Simulation summary

r2SCAN gives Cd2SnS4 (space group I-42m) a conduction-band effective mass of 0.25 mₑ.